Computed values

- ordered CoGe0.5Si0.5 [P4/mmm], at p = 8 GPa: DFT-PBEsol DOS within ~0.2 eV of EF 0.582 states/eV per atom, spin polarisation in the vicinity of the Fermi level -6.62 %, maximum site-projected spin moment 0.446 μ_B
- ZrSi4Ge5 [I-4m2]: r2SCAN+SOC DOS within ~0.2 eV of EF 0.197 states/eV per atom
- ZrTiH2 [Pmmm]: DFT-PBE DOS within ~0.2 eV of EF 0.577 states/eV per atom, mean Fermi velocity ⟨vF⟩ 2.916 10⁵ m/s
- MoPBr [P-6m2]: DFT (LDA) DOS within ~0.2 eV of EF 1.057 states/eV per atom
- EuTe [Fm-3m], -1% axial strain in the [111] direction: DFT-PBE (remark: doubtful) DOS within ~0.2 eV of EF 0.597 states/eV per atom, spin polarisation in the vicinity of the Fermi level 83.42 %
- Mo3NbC2N2 [P3m1], biaxially strained by +3.6% in the (0001) plane: r2SCAN+D3(BJ) DOS within ~0.2 eV of EF 0.289 states/eV per atom, E_strain 54.54 meV/atom, average in-plane stress (tensile positive) 21.91 GPa
- SnRuSr2O6 [I4/m], +1% axial strain in the [001] direction: vdW-DF-C09 DOS within ~0.2 eV of EF 0.496 states/eV per atom, spin polarisation in the vicinity of the Fermi level -98.74 %, maximum site-projected spin moment 1.318 μ_B
- Sn2LaPbO6 [R32]: AM05 DOS within ~0.2 eV of EF 0.136 states/eV per atom
- rocksalt BiY: DFT-PBEsol DOS within ~0.2 eV of EF 0.152 states/eV per atom, mean Fermi velocity ⟨vF⟩ 7.524 10⁵ m/s, Hill shear modulus 35.67 GPa, Young's modulus (Voigt–Reuss–Hill average) 90.08 GPa, stiffness matrix element C11 154.6 GPa, stiffness matrix element C12 17.54 GPa
- ReWS4 [P-6m2], keeping the TiReS4 lattice: DFT-PBE DOS within ~0.2 eV of EF 0.503 states/eV per atom
- ordered Ge0.125Si0.875 [R3], -1.5% biaxial (0001) strain at constant perpendicular cell length: DFT-PBEsol (remark: doubtful) DOS within ~0.2 eV of EF 0.130 states/eV per atom
- Bi2Ag [I4/mmm], keeping the AgIn2 lattice: revPBE DOS within ~0.2 eV of EF 0.445 states/eV per atom, mean Fermi velocity ⟨vF⟩ 10.84 10⁵ m/s
- AuInAsI [P3m1]: PBE+D3(BJ) DOS within ~0.2 eV of EF 0.537 states/eV per atom, mean Fermi velocity ⟨vF⟩ 4.760 10⁵ m/s
- NbHfSrBaO6 [Pmmm]: DFT-PBE DOS within ~0.2 eV of EF 0.277 states/eV per atom
- BiAuTe2 [P3m1]: PW91 DOS within ~0.2 eV of EF 0.275 states/eV per atom, mean Fermi velocity ⟨vF⟩ 4.067 10⁵ m/s
- Pt3IrSi4 [Pm], -3% axial strain in the [001] direction: LAK DOS within ~0.2 eV of EF 0.194 states/eV per atom
- SnIn2Ag2 [Cm], biaxially strained by +2% in the (100) plane: DFT (LDA) DOS within ~0.2 eV of EF 0.390 states/eV per atom
- Sn2Mn3V3 [P-6m2], biaxially strained by -0.8% in the (0001) plane: DFT-PBEsol DOS within ~0.2 eV of EF 0.883 states/eV per atom, spin polarisation in the vicinity of the Fermi level 6.75 %, maximum site-projected spin moment 1.594 μ_B, E_strain 1.220 meV/atom, average in-plane stress (tensile positive) -2.125 GPa
- Zn4Cu2AuPt [Pmmm], keeping the CoAuCu2Zn4 lattice: DFT-PBEsol DOS within ~0.2 eV of EF 0.262 states/eV per atom
- InAg4Y [F-43m]: DFT-PBE (remark: doubtful) DOS within ~0.2 eV of EF 0.073 states/eV per atom
- Pb3Sr [Pm-3m]: DFT-PBE (remark: doubtful) DOS within ~0.2 eV of EF 0.484 states/eV per atom, mean Fermi velocity ⟨vF⟩ 4.696 10⁵ m/s
- PbCdO3 [Pm-3m]: DFT-PBEsol (remark: doubtful) DOS within ~0.2 eV of EF 0.132 states/eV per atom
- Ga2Sn2O5 [P-3m1], keeping the Ge2Ga2O5 lattice: vdW-DF-cx (remark: doubtful) DOS within ~0.2 eV of EF 0.135 states/eV per atom
- B2 CoAl [Pm-3m], on the lattice of CoFe: SCAN DOS within ~0.2 eV of EF 0.384 states/eV per atom, mean Fermi velocity ⟨vF⟩ 3.357 10⁵ m/s, maximum site-projected spin moment 0.153 μ_B
- A15 GaV3, spin-paired calculation: DFT-PBE DOS within ~0.2 eV of EF 1.922 states/eV per atom, ΔE with respect to the FM-initialized state 1.09 meV per V atom
- Hf3Ir [P63/mmc], at 5 GPa: DFT-PBE DOS within ~0.2 eV of EF 1.090 states/eV per atom
- In2NP [P-3m1]: rev-vdW-DF2 DOS within ~0.2 eV of EF 0.402 states/eV per atom, mean Fermi velocity ⟨vF⟩ 6.668 10⁵ m/s
- VZnNa2O4 [P-6m2]: PW91 DOS within ~0.2 eV of EF 0.160 states/eV per atom
- Mn2FeNi [P4/mmm], -0.75% biaxial strain in the (100) plane: DFT-PBE DOS within ~0.2 eV of EF 0.955 states/eV per atom, mean Fermi velocity ⟨vF⟩ 2.399 10⁵ m/s, spin polarisation in the vicinity of the Fermi level 26.42 %, maximum site-projected spin moment 2.739 μ_B
- AlSr2VO6 [P4/mmm]: TPSS DOS within ~0.2 eV of EF 0.089 states/eV per atom
- MoVTa [P3m1]: optB88-vdW DOS within ~0.2 eV of EF 1.056 states/eV per atom, mean Fermi velocity ⟨vF⟩ 4.036 10⁵ m/s, Hill shear modulus 63.52 GPa, Young's modulus (Voigt–Reuss–Hill average) 173.0 GPa, stiffness matrix element C11 288.4 GPa, stiffness matrix element C12 172.5 GPa
- CuCoTi2 [Pm]: TPSS DOS within ~0.2 eV of EF 0.931 states/eV per atom, mean Fermi velocity ⟨vF⟩ 2.347 10⁵ m/s